Simulation summary

Q: What does PET-MAD-S 1.6 (machine-learned potential) give for tetragonal AlHgCdCuS₄ (space group I4̄, No. 82)?
A: The elastic constant C44 is 34.32 GPa, the highest zone-centre vibration of the computed cell is 432.5 cm⁻¹, the energy of mixing from CuHg2AlS4 and CuCd2AlS4 in the I-4 structure is -0.756 meV/atom, the Poisson's ratio (Hill average) is 0.349, the longitudinal speed of sound in a polycrystal is 4.418 km/s and the transverse speed of sound in a polycrystal is 2.127 km/s.

Q: What does WC give for tetragonal CaSrS₄ (space group P4/nbm, No. 125) (remark: doubtful: it includes the strain energy of another functional's geometry)?
A: The formation energy is -1.45 eV/atom.

Q: What does r2SCAN+D3(BJ)-ATM give for the neutral point defect V(O) in orthorhombic ScOF (space group Fddd, No. 70) (48-atom supercell, elemental reference states)?
A: The formation energy is 7.07 eV.

Task: estimate the TM result for monoclinic ZrHfI₂Br₂Cl₂ (space group C2, No. 5) (remark: doubtful).
Answer: density of states within about 0.4 eV of the Fermi level 0.557 states/eV per atom

Task: estimate the DFT (r2SCAN) result for triclinic PtCoMnV (space group P1̄, No. 2) (remark: doubtful).
Answer: volume 13.4 Å³/atom

Q: What does r2SCAN+SOC give for ZrTa2WC4 (space group I-4m2)?
A: The density of states within about 0.2 eV of the Fermi level is 0.335 states/eV per atom.

Q: What does DFT-PBEsol give for a neutral Ne interstitial in Y2Zn3Ge (space group Fmmm) (36-atom cell, from the pure elements)?
A: The formation energy is 2.88 eV.

Task: estimate the hybrid DFT (HSE06) result for tetragonal Au₂TaZr₂ (space group I4/mmm, No. 139).
Answer: volume 19.4 Å³/atom

Task: estimate the PBEsol+DMFT result for trigonal Sn₃VS₄Te₄ (space group P3m1, No. 156).
Answer: largest lasting moment of a d shell in the paramagnet 1.615 μB and largest instantaneous moment of a d shell 2.375 μB

Task: estimate the r2SCAN+rVV10 result for Zn substituting for Al (site 2 of 2) in InGaAlSb3 (space group Pm) (1 in 4).
Answer: theoretical widest gap near the Fermi level 0.561 eV and theoretical gap between filled and empty levels 0.000 eV

Task: estimate the PET-MAD-S 1.6 (machine-learned potential) result for monoclinic InCuPd₄ (1 1 0) (space group C2/m, No. 12) (film 10.4 angstroms in thickness).
Answer: surface energy 1.67 J/m2

Task: estimate the hybrid DFT (HSE06) result for the point defect Al(Ni) in triclinic Ni₄Ta₅P₄ (space group P1̄, No. 2) (1 in every 8 substituted).
Answer: substitution energy 0.93 eV

Task: estimate the DFT-PBEsol result for the point defect Sb(Te) (site 3 of 4) in a sheet of Hf₅Se₆Te₄ (1 in every 8 substituted).
Answer: theoretical gap between filled and empty levels 0.000 eV

Task: estimate the EV93 result for the neutral point defect V(Ti) in orthorhombic TiSc₃N₄ (space group Cmmm, No. 65) (supercell size: 32 atoms).
Answer: density of states within about 0.4 eV of the Fermi level 0.028 states/eV per atom

Q: What does hybrid DFT (HSE06) give for tetragonal HgNaPS₄ (1 0 0) (space group I4̄, No. 82) (film 12.7 angstroms in thickness) (remark: doubtful: the cells may differ in a second way, such as a distortion that only some of them made, so their differences needn't come from the stated change)?
A: The theoretical smallest direct gap is 3.375 eV.

Task: estimate the DFT (r2SCAN) result for SrFeO6I (space group P312) (remark: not the ground state).
Answer: largest spin moment on one atom 4.056 μB

Task: estimate the hybrid DFT (HSE06) result for TiAuTl (space group F-43m).
Answer: theoretical band gap 0.57 eV

Task: estimate the hybrid DFT (HSE06) result for the (10-10) surface of kotulskite (PdTe) (space group P63/mmc) (3.6 Å film) (remark: doubtful: it includes the strain energy of another functional's geometry).
Answer: surface energy 0.26 J/m2

Task: estimate the rSCAN result for Bi substituting for Se in SrLaAsSe (space group R3m) (1 in 7).
Answer: largest spin moment on one atom 0.339 μB

Task: estimate the DFT-PBEsol result for tetragonal Sn₂BeMgP₄ (space group I4̄, No. 82).
Answer: elastic constant C33 108.8 GPa, elastic constant C44 46.25 GPa, Poisson's ratio (Hill average) 0.281, longitudinal speed of sound in a polycrystal 5.587 km/s, transverse speed of sound in a polycrystal 3.085 km/s and elastic Debye temperature 365.1 K

Q: What does DFT (r2SCAN) give for the (110) surface of WPd5Cu4 (space group P4/mmm) (7.9 Å film)?
A: The surface energy is 1.89 J/m2.

Q: What does hybrid DFT (HSE06) give for the neutral point defect V(In) (10-fold site) in orthorhombic In₉Au₄Pd₁₁ (space group Cmmm, No. 65) (supercell size: 48 atoms)?
A: The density of states within about 0.4 eV of the Fermi level is 0.293 states/eV per atom.

Task: estimate the hybrid DFT (HSE06) result for orthorhombic Cu₂PbSr₃O₄F₄ (space group Amm2, No. 38) (remark: doubtful: it includes the strain energy of another functional's geometry).
Answer: energy of mixing from Sr2CuO2F2 and Pb2CuO2F2 in the I4/mmm structure -6.282 meV/atom

Task: estimate the DFT-PBEsol result for hexagonal Al₂Pd₃Y (space group P6₃/mmc, No. 194).
Answer: density of states within about 0.4 eV of the Fermi level 0.442 states/eV per atom

Q: What does DFT (LDA) give for tetragonal InAgS₂?
A: The formation energy is -0.50 eV/atom.

Q: What does PET-OMat-S (machine-learned potential) give for the point defect Hg(Ag) in monoclinic CrAgP₂S₆ (space group P2/c, No. 13) (1 in every 4 substituted) (remark: not the ground state; doubtful: it includes the strain energy of another functional's geometry)?
A: The substitution energy is 0.34 eV.

Task: estimate the SevenNet-l3i5 (machine-learned potential) result for Cd substituting for Sc in La2ScTaO7 (space group Imma) (1 in 4).
Answer: substitution energy 7.14 eV

Q: What does HSEsol give for the point defect Pb(Ta) in monoclinic Ta₂Ti₃C₄ (space group C2/m, No. 12) (1 in every 6 substituted)?
A: The density of states within about 0.4 eV of the Fermi level is 0.247 states/eV per atom.

Task: estimate the DFT (r2SCAN) result for the neutral point defect V(Si) (site 2 of 4) in orthorhombic Si₂CGe (space group Pmc2₁, No. 26) (supercell size: 32 atoms).
Answer: density of states within about 0.4 eV of the Fermi level 0.147 states/eV per atom

Q: What does DFT (LDA) give for the point defect Fe(Cr) (site 2 of 2) in rhombohedral Cr₄MgS₈ (space group R3̄m, No. 166) (1 in every 8 substituted)?
A: The density of states within about 0.4 eV of the Fermi level is 0.685 states/eV per atom, the spin polarisation near the Fermi level is 49.94 %, the net spin moment of the cell is 19.44 μB and the largest spin moment on one atom is 2.651 μB.

Task: estimate the MGGAC result for the point defect Mo(Mn) (next to 7 Al and 5 Mn) in gamma2-Al₈Mn₅ (1 in every 10 substituted).
Answer: density of states within about 0.4 eV of the Fermi level 0.460 states/eV per atom, spin polarisation near the Fermi level -22.04 %, net spin moment of the cell 27.89 μB and largest spin moment on one atom 3.408 μB

Q: What does hybrid DFT (HSE06) give for α-MnO₂ (1 1 0) (film 20.6 angstroms in thickness) (remark: not the ground state)?
A: The ionization potential is 8.52 eV.